{"compound": "Y2Ag", "space_group": "P-62m", "method": "PBEsol", "enthalpy of formation [eV/atom]": -0.18}
{"compound": "MoNi2Cu", "space_group": "P4/mmm", "method": "SevenNet-0 (machine-learned potential)", "remark": "doubtful: it relaxed to a cell whose proportions differ from the given one's by over 8%", "enthalpy of formation [eV/atom]": -0.01}
{"compound": "MnReIr8", "space_group": "P4/m", "method": "HSE06", "enthalpy of formation [eV/atom]": -0.14}
{"compound": "In6TeSe2S12", "space_group": "I4/m", "method": "r2SCAN", "enthalpy of formation [eV/atom]": -0.47}